Computed values

Crystal & Method & Remark & Result \\
\hline
CCC* dissociation into C2* and C* on Ru(10-15) & harmonic transition-state theory on RPBE//rev-vdW-DF2 & - & log₁₀ of the forward rate constant kf (s⁻¹) at 200 °C 2.8; log₁₀ of the forward rate constant kf (s⁻¹) at 300 °C 4.6; log₁₀ of the forward rate constant kf (s⁻¹) at 400 °C 5.8; log10(k_rev/s⁻¹) at 300 °C, per site at unit coverages -3.3 \\
Langmuir–Hinshelwood step MoCl5* + SiH3* → MoCl4* + SiH3Cl* on Mo(110) & harmonic transition-state theory on r2SCAN+rVV10//rev-vdW-DF2 & the same calculation in rev-vdW-DF2 missed its lab check on barriers; only an estimate, as no saddle converged; further bonds break past the saddle & common logarithm of the rate constant of the forward reaction in s⁻¹ per site, at 200 °C and unit coverages 4.5; common logarithm of the rate constant of the forward reaction in s⁻¹ per site, at 300 °C and unit coverages 5.9; common logarithm of the rate constant of the forward reaction in s⁻¹ per site, at 400 °C and unit coverages 6.9; log10(k_rev/s⁻¹) at 300 °C, per site at unit coverages 3.3 \\